{"compound": "AlN (aluminium nitride)", "system": "substitutional C on the Al site, Q = 0, S = 1/2, point group ~Cs", "method": "PBEsol on HSE06 geometries", "summed spin population Σρ(Al) [electrons]": 0.21, "summed spin population Σρ(C) [electrons]": 0.56, "summed spin population Σρ(N) [electrons]": 0.23}
{"compound": "methylated a-SiO2 representing SiOCH, with surface densities of 2.8 nm⁻² for Si-CH3 and 1.4 nm⁻² for OH", "system": "reaction O-H* + Mo(NtBu)2(NMe2)2 → O-Mo(NtBu)2(NMe2)* + HNMe2 (Mo(NtBu)2(NMe2)2 = bis(tert-butylimido)bis(dimethylamido)molybdenum), surface cell area 1.45 nm², p = 10 Pa", "method": "transition-state theory on HSE06-D3(BJ)//r²SCAN+rVV10", "remark": "r2SCAN+rVV10 missed its lab check on sticking probabilities; one patch of a glass that a learned potential made; the slab may have a lower form", "log₁₀ of the net reaction rate per surface site (s⁻¹) at 150 °C, side reactions ignored": 4.2, "log₁₀ of the net reaction rate per surface site (s⁻¹) at 250 °C, side reactions ignored": 4.0, "log₁₀ of the net reaction rate per surface site (s⁻¹) at 350 °C, side reactions ignored": 3.4, "log₁₀ of the net reaction rate per surface site (s⁻¹) at 450 °C, side reactions ignored": 2.5}
{"compound": "amorphous In-Ga-Zn oxide (In:Ga:Zn = 1:3:6)", "system": "Zn atom (bonded to 4 O; to 5 O without the defect; 3.99 Å from the defect) at interstitial H (charge -1; as a hydroxyl; nearest metals Ga at 2.3 Å, Zn at 2.4 Å, Zn at 2.7 Å, Zn at 2.8 Å and In at 3.0 Å)", "method": "LAK on r²SCAN geometries", "remark": "such values missed their lab check; a learned potential made the glass; metals trap two of the electrons, and in HSE06 such forms are almost never as stable as charge +1", "electric quadrupole interaction constant C_Q(⁶⁷Zn) [MHz]": -18.3}
{"compound": "gaseous RhMeF2", "system": "name: difluoro(methyl)rhodium", "method": "ωB97X-D3(BJ)", "distance between Rh and C [Å]": 2.000, "distance from the rhodium centre to a ligand fluorine atom [Å]": 1.850, "narrowest C–Rh–F angle [deg]": 91, "largest ∠C–Rh–F [deg]": 98, "angle subtended at Rh by two F atoms [deg]": 171}
{"compound": "aqueous [RuF(OH)2(H2O)3]⁺", "system": "octahedral, triplet", "method": "B3LYP-D4/C-PCM with no outer waters", "r(Ru–F) [Å]": 1.884, "Ru–OH distance [Å]": 1.898, "r_min(Ru–O_water) [Å]": 2.094, "Ru–H2O bond length (max) [Å]": 2.120}
{"compound": "bare W(110) against amorphous Si3N4 having 4.3 NH2 and 4.3 NH sites per nm²", "system": "initial uptake of bis(tert-butylimido)bis(dimethylamido)molybdenum after the inhibitor (dimethylamino)trimethylsilane (100 Pa; a full layer wherever it stays), at 10 Pa precursor", "method": "transition-state theory on optB88-vdW//r²SCAN+rVV10 (no better than guessing on published processes)", "remark": "r2SCAN+rVV10 missed its lab check on sticking probabilities; first steps on ideal surfaces, not a film's selectivity; one patch of a glass that a learned potential made; the slab has a lower form; this approach missed its lab check on selectivity; uptake on W(110) may be too low", "log10 of the ratio of the uptake rate on W(110) to that on Si3N4 at 150 °C": -22.7, "log10 of the ratio of the uptake rate on W(110) to that on Si3N4 at 250 °C": -18.7}
{"compound": "atomic N adsorbate on the Al(111) slab", "system": "N coverage 2.0 atoms/nm², lowest-energy site", "method": "rev-vdW-DF2", "maximum host-atom displacement [Å]": 0.23, "energy penalty for host lattice deformation [eV]": 0.42}
{"compound": "bare Ru(0001) slab", "system": "RuO4 adsorbed on a full inhibitor layer of pyridine (bound by pyridine → pyridine*; 2.5 per nm²), less one molecule per cell,, simulation cell cross-section 1.57 nm²", "method": "optB88-vdW//r²SCAN+rVV10", "remark": "not checked against measurements", "E_ads of the molecule (negative = bound) [eV]": -4.23}
{"compound": "cyclo[CH(SiI)CHCHCHCH]* on Co/Si-terminated CoSi(100)", "method": "rev-vdW-DF2", "closest I(ads)–Co(surf) contact [Å]": 2.64, "closest Si(ads)–Co(surf) contact [Å]": 2.20, "shortest adsorbate-surface Si-Si bond length [Å]": 2.65, "closest C(ads)–Si(surf) contact [Å]": 1.97, "closest C(ads)–Co(surf) contact [Å]": 2.03, "I-Si bond length of the adsorbed species [Å]": 2.71}
{"compound": "pristine (0001) facet of α-phase Al2O3", "system": "surface Al atom (bonded to 3 O, and to As of the adsorbate; 0.2 Å above the adsorbate-free surface's top heavy atom) beside intact adsorbed AsH3, adsorbed at a surface density of 0.73 × 10¹⁴ per cm²", "method": "r²SCAN ΔSCF on r²SCAN+rVV10 geometries", "remark": "its lab check passed, but had no case like this; its calibration, in a metal, may not carry over", "Al 2p3/2 XPS peak position on a binding-energy scale zeroed at the adsorbate-free surface's vacuum level and calibrated with one measured line [eV]": 78.50}
{"compound": "aqueous half-reaction [MoOF3(H2O)2] + H⁺ + e⁻ ⇌ [MoF3(OH)(H2O)2]", "method": "ωB97M-V/SMD//B3LYP-D4 with no outer waters", "remark": "this method missed its lab check; the method's mean absolute error on like measurements is 0.49 V", "standard-state reduction potential referenced to SHE [V]": -0.16}
{"compound": "P21/m AuAl(010) with one adsorbed O atom per cell", "system": "160 Å² surface cell, cell with β = 92°", "method": "r2SCAN", "average interfacial Al-O bond length (added atoms to substrate) [Å]": 1.74}
{"compound": "gas-phase dissociative electron attachment e⁻ + GaMe(NMe2) → GaMe + NMe2⁻", "method": "ωB97M-V//ωB97X-D3(BJ)", "remark": "not checked against measurements", "thermodynamic threshold energy at 0 K [eV]": 0.99}
{"compound": "[Zn(H3SiO4)2(H2O)3] (solvent: water)", "system": "trigonal bipyramidal, singlet, ligand bound by 2 O, protonated at O ×6; ligand, in any protonation state: silicate", "method": "B3LYP-D4/C-PCM with no outer waters", "interatomic distance from Zn to the ligand's O donor atom [Å]": 1.993, "r_min(Zn–O_water) [Å]": 2.087, "Zn–H2O bond length (max) [Å]": 2.191}
{"compound": "a free-standing (010) film of 6 cation layers cut from polar orthorhombic (Pca21) ZrO2", "system": "polar axis c, with 1 HF taken up on each face per 27 Å² cell", "method": "one-shot HSE06 on r²SCAN+rVV10 orbitals and geometries", "remark": "not checked against measurements", "E_surf (mean of both faces, relative to the crystal and free HF at 0 K) [J/m^2]": 0.45, "formation energy relative to monoclinic P21/c bulk and gas-phase HF at 0 K [meV per cation]": 187.5, "bulk energy difference ΔE, parent phase minus monoclinic (P21/c) phase [meV per cation]": 62.4, "energy of adsorption on the initially bare film, per HF (negative when energetically favoured) [eV]": -2.175}
{"compound": "the gas-phase reaction Hf(NCO)(OMe)3 → Hf(OMe)3 + NCO", "method": "a collision-limit estimate on CCSD(T)//PBE0-D3(BJ)", "remark": "not checked against measurements", "upper bound on log10(k∞/s⁻¹) at 200 °C": -37.8, "upper bound on log10(k∞/s⁻¹) at 300 °C": -27.5, "upper bound on log10(k∞/s⁻¹) at 400 °C": -20.3}
{"compound": "baddeleyite-type hafnium(IV) oxide", "system": "pair made of an O interstitial and an O interstitial, charge +1, spin 1/2, about C1 symmetry, nucleus: Hf with 8 O at 2.08 to 2.26 Å, 2.21 Å from the atom with the most spin", "method": "PBEsol on HSE06 geometries", "remark": "the isotropic part lacks core polarization", "isotropic hyperfine coupling constant of ¹⁷⁷Hf [MHz]": -10.8, "¹⁷⁷Hf anisotropic hyperfine parameter b (A∥ = a + 2b) [MHz]": -0.33}
{"compound": "cubic NiAl (nickel monoaluminide)", "space_group": "#221", "system": "freestanding 0.61-nm-thick (110)-oriented thin film, 3 atomic layers thick, top surface covered by an ordered oxygen overlayer at 8.6 atoms nm⁻²", "method": "r2SCAN", "relaxed interlayer spacing d_1,2 (layers numbered from the top) [Å]": 2.082, "relaxed interlayer spacing d_2,3 (layers numbered from the top) [Å]": 2.012}
{"compound": "trifluoroacetylacetone (enol) adsorbed on bare Co(0001)", "system": "non-dissociative adsorption, θ = 1.19 nm⁻²", "method": "rev-vdW-DF2", "remark": "the same calculation in r2SCAN+rVV10 missed its lab check", "adsorption energy, negative when adsorption is favourable [eV]": -1.34}
{"compound": "amorphous In-Ga-Zn oxide (In:Ga:Zn = 3:1:1)", "system": "In atom (bonded to 5 O at 2.09 to 2.36 Å), defect-free, quenched sample 4", "method": "HSE06 on r²SCAN geometries", "remark": "such values missed their lab check, which had only other elements; a learned potential made the glass", "C_Q(¹¹⁵In) [MHz]": 131}
{"compound": "otherwise clean Si(001)-2×1, calculated in a cell of four dimers", "system": "reaction Cl* + H* → HCl(g) (recombinative desorption) at neighbouring atoms of two dimers in one row (Si-Cl and Si-H), periodic surface cell, 1.18 nm²", "method": "RPBE//r²SCAN+rVV10", "remark": "r2SCAN+rVV10 missed its lab check on barriers; no saddle was found", "forward reaction barrier, Ea,fwd [eV]": 2.04}
{"compound": "zinc-blende GeSi", "space_group": "#216", "system": "substitutional Cr on the Ge site, ordered configuration, charge state 0, spin S = 2/2", "method": "PBEsol", "remark": "from a small supercell, whose images affect the defect strongly", "shortest Cr–Si distance around Cr (×4) [Å]": 2.38, "k_stretch(Cr–Si) for the 4 nearest Si atoms [eV/Å²]": 7.5}
{"compound": "3C-carborundum", "space_group": "#216", "system": "substitutional Ag on the Si site, neutral defect with 3 unpaired electrons, concentration 1 × 10²⁰ cm⁻³", "method": "PBEsol (partly with r²SCAN force constants) + T-matrix and Boltzmann transport", "remark": "the same calculation in r2SCAN missed its lab check; leaves out scattering by the defect's spin or reorientation; may not be converged in the phonon mesh; from a small supercell, whose images affect the defect strongly", "lattice thermal conductivity κL at 200 K [W/m-K]": 246, "lattice thermal conductivity κL at 400 K [W/m-K]": 152, "lattice thermal conductivity κL at 600 K [W/m-K]": 111}
{"compound": "an adlayer of CH on Al/Sc-terminated Al3Sc(111)", "system": "1.16 nm² cell", "method": "RPBE//rev-vdW-DF2", "remark": "not checked against measurements; the surface itself rearranges; lies above a mixture of thinner and denser layers in rev-vdW-DF2", "integral formation energy per adsorbate at 6.9 nm⁻², CH4(g)/H2(g) references [eV]": 1.63}
{"compound": "isolated slab of 6 cation layers cleaved from bulk brookite TiO2 parallel to (010)", "system": "indexed with a = 9.2 Å, b = 5.4 Å, c = 5.1 Å, no adsorbates", "method": "r²SCAN+rVV10", "remark": "not checked against measurements; the k-mesh can miss a band edge", "ionization energy averaged over both surfaces [eV]": 7.58, "χ (mean of both faces) [eV]": 4.49, "calculated E_gap (counting any surface states) [eV]": 3.09}
{"compound": "gas-phase dissociative electron attachment e⁻ + RhMeCl2 → RhMeCl⁻ + Cl", "method": "CCSD(T)//ωB97X-D3(BJ)", "remark": "not checked against measurements; a ground state's spin is unsure", "thermodynamic threshold energy at 0 K [eV]": 0.85}
{"compound": "CH3C(CH)CH* → CH3CCH* + CH* on Mo(110)", "method": "harmonic transition-state theory on RPBE//rev-vdW-DF2", "log10 of the forward rate constant in s⁻¹ at 200 °C": 9.7, "log10 of the forward rate constant in s⁻¹ at 300 °C": 10.2, "log10 of the forward rate constant in s⁻¹ at 400 °C": 10.7, "lg(k_rev/s⁻¹) at 300 °C, site-normalised, unit coverages": -0.2}
{"compound": "(105) symmetric tilt boundary with tilt axis [010] in C11b MoSi2", "method": "LAK + Landauer transport", "remark": "the same calculation in r2SCAN missed its lab check on pure metals' clean boundaries; sensitive to the cell, as the crystal has few channels", "Sharvin-corrected specific resistance [fΩ m²]": 15.4, "average reflection probability R [%]": 64.5, "specific Landauer conductance (per unit area) [×10¹⁵ S/m²]": 0.04189}
{"compound": "amorphous In-Ga-Zn oxide (In:Ga:Zn = 5:1:6)", "system": "O atom (neighbours Zn at 1.95 Å (which has 4 O), Zn at 2.03 Å (4 O), Zn at 2.10 Å (4 O), In at 2.12 Å (4 O); 2.12 Å from the defect) at an O vacancy (charge +2; the missing O was bonded to 2 In and 2 Zn; nearest metals Zn at 2.0 Å, Zn at 2.4 Å, In at 2.4 Å, In at 2.7 Å and Zn at 3.0 Å)", "method": "r2SCAN", "remark": "not checked against measurements; a learned potential made the glass; without the cell's charged background, about 0.2 eV higher per unit of positive charge; with the core hole its sign may differ", "O 1s binding energy shift in the initial-state approximation, relative to the O mean in the pristine film [eV]": 0.45, "O 1s BE shift (initial state only, same atom, defective minus pristine) [eV]": 0.71}
{"compound": "a-InZnO (In:Zn = 2:1)", "system": "In atom (bonded to 4 O; to 5 O without the defect; 2.13 Å from the defect) at an O vacancy (charge 0; the missing O was bonded to 3 In; nearest metals In at 1.4 Å, In at 2.1 Å, In at 2.4 Å, In at 3.3 Å and In at 3.3 Å)", "method": "r2SCAN", "remark": "such values missed their lab check, which had only other elements; a learned potential made the glass; the sign means little, as η is near 1", "C_Q(¹¹⁵In) [MHz]": -135, "asymmetry parameter η of the electric field gradient tensor": 0.98}
{"compound": "relaxed-Si0.5Ge0.5(001)/SiO2 heterostructure", "system": "Ge atom (bonded to 2 Si at 2.39 to 2.46 Å and 1 Ge at 2.53 Å; 0.0 Å from the defect's centre; 0.3 Å into the Si0.5Ge0.5 from the interface) at a Ge dangling bond (backed by two Si and one Ge) (charge -1; 0.3 Å into the Si0.5Ge0.5 from the interface) in a stack", "method": "r²SCAN ΔSCF on HSE06 geometries", "remark": "atoms' shifts narrowly missed their lab check; one small model of the interface; the alloy is an ordered stand-in", "Ge 2p CLS vs. the same atom with the defect absent [eV]": -1.50}
{"compound": "monoclinic HfZrO4 (hafnium zirconate)", "space_group": "#4", "system": "H interstitial, alloy with an ordered atomic arrangement", "method": "DD-RSH-CAM", "remark": "a lower state may be missing; the carriers may be the host's own; a further charge may be stable; this method missed its lab check", "maximum stable charge state [e]": 1, "lower end of the stable charge-state range [e]": -1}